DFT results

* Ta-W-Ru compound Ta₂WRu₉ (P4/mmm, #123): DFT-r2SCAN density of states within about 0.4 eV of the Fermi level 1.007 states/eV per atom
* Ce-Ni-Ga compound Ce₂NiGa₁₀ (I4/mmm, #139), neutral C interstitial, calculated in a cell of 26 atoms: DFT-PBEsol density of states within about 0.4 eV of the Fermi level 1.414 states/eV per atom, largest spin moment on one atom 0.473 μB
* PuOsB4 (Cmmm): DFT-r2SCAN (remark: not the ground state) density of states within about 0.4 eV of the Fermi level 0.427 states/eV per atom, spin polarisation near the Fermi level 58.17 %, largest spin moment on one atom 4.674 μB
* WMo8Pt3 (P2/m), neutral Mo vacancy (site 4 of 5), 24-atom cell: DFT-HSE06 density of states within about 0.4 eV of the Fermi level 0.690 states/eV per atom
* zinc bismuth oxide (ZnBi₂O₆) (P3̄1m, #162), neutral antisite Zn on the Bi sublattice, calculated in a cell of 27 atoms: DFT-PBEsol density of states within about 0.4 eV of the Fermi level 0.688 states/eV per atom
* iridium rhodium copper silicide (IrRhCuSi) (F4̄3m, #216), Li-on-Cu substitution, 1 out of 8: HSEsol density of states within about 0.4 eV of the Fermi level 0.230 states/eV per atom
* strontium calcium copper phosphide (SrCaCu₂P₂) (P3̄m1, #164), neutral Cu monovacancy, calculated in a cell of 24 atoms: DFT-r2SCAN density of states within about 0.4 eV of the Fermi level 0.165 states/eV per atom
* Th-Pt-In compound ThPtIn (P6̄2m, #189): DFT-PBEsol density of states within about 0.4 eV of the Fermi level 0.503 states/eV per atom
* Au-Ag-In compound AuAg₈In₃ (P3m1, #156): DFT-r2SCAN (remark: doubtful) density of states within about 0.4 eV of the Fermi level 0.233 states/eV per atom
* Y2TaNbSi2 (P-4m2), neutral Y interstitial, 24-atom cell: DFT (LDA) density of states within about 0.4 eV of the Fermi level 0.645 states/eV per atom
* calcium gallium nitride (Ca₃GaN) (Pm3̄m, #221), P-on-N substitution, 1 out of 7: r2SCAN+D3(BJ) (remark: doubtful: the average over energy may be far from the value at the Fermi level itself, and can even change the other way) density of states within about 0.4 eV of the Fermi level 0.638 states/eV per atom
* Na-Bi compound NaBi₂ (Fd3̄m, #227): DFT-r2SCAN (remark: doubtful) density of states within about 0.4 eV of the Fermi level 0.264 states/eV per atom